First-principles data

Crystal; Method; Remark; Transition-state energy relative to the adsorbed reactant [eV]
loss of one H atom from adsorbed CHC(C)O to the Mo(111) surface, leaving CC(C)O* and H*; rev-vdW-DF2; this method missed its lab check; 1.23
loss of one H atom from adsorbed RuH(PF2)(PF3) to the Ru(0001) surface, leaving Ru(PF2)(PF3)* and H*; optB88-vdW//rev-vdW-DF2; the same calculation in rev-vdW-DF2 missed its lab check; 0.25